Computed values

| Compound | Case | Method | Remark | C_Q(¹⁷O) [MHz] |
|---|---|---|---|---|
| amorphous InGaZnO4 generated with a cooling rate of 270 K/ps | O atom (bonded to 1 In and 2 Ga; 3.28 Å from the defect) at an O vacancy (charge 0; the missing O was bonded to 2 In and 1 Ga; nearest metals Ga at 1.7 Å, In at 2.0 Å, In at 2.5 Å, Zn at 2.9 Å and In at 3.0 Å) | HSE06 on r2SCAN geometries | such values missed their lab check; a learned potential made the glass | 4.56 |